gaseous CH3I, name: iodomethane
functional: B2GP-PLYP-D3(BJ)//ωB97X-D3(BJ)
remark: not checked against measurements
adiabatic electron affinity (optimised anion fragmented but still loosely held together): 0.74 eV
VDE of the anion (dissociated into weakly bound fragments): 3.02 eV

gaseous Mn(CO)3, name: tricarbonylmanganese
functional: ωB97M-V//ωB97X-D3(BJ)
remark: not checked against measurements; a ground state's spin is unsure; spin-contaminated
EA_ad: 1.10 eV

gaseous Ta(NtBu)Br2, name: dibromo(tert-butylimido)tantalum
functional: r²SCAN-D4//ωB97X-D3(BJ)
remark: not checked against measurements; a ground state's spin is unsure
EA_ad: 1.43 eV
negative-ion vertical detachment energy: 1.48 eV

gaseous CF3CF2CH3, name: 1,1,1,2,2-pentafluoropropane
functional: r²SCAN-D4//ωB97X-D3(BJ)
remark: not checked against measurements; the ion is at best metastable
adiabatic EA (large bond elongation in the anion): -0.66 eV
anion vertical detachment energy (anion greatly stretched): 2.27 eV

gaseous NbBr2, name: niobium dibromide
functional: ωB97M-V//ωB97X-D3(BJ)
remark: not checked against measurements; a ground state's spin is unsure
EA_ad: 1.65 eV
negative-ion vertical detachment energy: 1.86 eV

gaseous GaH3(PMe3), name: trihydrido(trimethylphosphine)gallium
functional: CCSD(T)//ωB97X-D3(BJ)
remark: not checked against measurements; the ion is at best metastable; a dipole-bound anion wouldn't show in this basis
adiabatic electron affinity (optimised anion fragmented but still loosely held together): -0.41 eV

gaseous Zn(SiCl3), name: (trichlorosilyl)zinc
functional: ωB97M-V//ωB97X-D3(BJ)
remark: not checked against measurements
EA_ad: 2.45 eV

gaseous SiF3(OH), name: trifluoro(hydroxy)silane
functional: r²SCAN-D4//ωB97X-D3(BJ)
remark: not checked against measurements; the ion is at best metastable
EA_ad: -0.49 eV
negative-ion vertical detachment energy: 2.08 eV

gaseous ZrH3, name: zirconium trihydride
functional: PBE0-D3(BJ)//ωB97X-D3(BJ)
remark: not checked against measurements; a ground state's spin is unsure
EA_ad: 0.78 eV
negative-ion vertical detachment energy: 0.89 eV

gaseous InBr2(OMe2), name: dibromo(dimethyl ether)indium
functional: ωB97M-V//ωB97X-D3(BJ)
remark: not checked against measurements
EA_ad: 2.89 eV

gaseous Si(GeH3)Cl2, name: dichloro(germyl)silicon
functional: ωB97M-V//ωB97X-D3(BJ)
remark: not checked against measurements
EA_ad: 2.63 eV

gaseous C2H3, name: vinyl radical
functional: PBE0-D3(BJ)//ωB97X-D3(BJ)
remark: this method's mean absolute error is over its lab check's limit
EA_ad: 0.52 eV

gaseous CCl2CCl
functional: ωB97M-V//ωB97X-D3(BJ)
remark: not checked against measurements
EA_ad: 2.64 eV

gaseous ZrBr2, name: zirconium dibromide
functional: CCSD(T)//ωB97X-D3(BJ)
remark: not checked against measurements; a ground state's spin is unsure
EA_ad: 1.66 eV
negative-ion vertical detachment energy: 1.67 eV

gaseous TiCl4(SMe2), name: tetrachloro(dimethyl sulfide)titanium
functional: ωB97M-V//ωB97X-D3(BJ)
remark: not checked against measurements; far from the other functionals
EA_ad: 2.96 eV
negative-ion vertical detachment energy: 3.33 eV

gaseous Mo(NCMe), name: (acetonitrile)molybdenum
functional: ωB97M-V//ωB97X-D3(BJ)
remark: not checked against measurements; a ground state's spin is unsure
EA_ad: 0.62 eV
negative-ion vertical detachment energy: 0.65 eV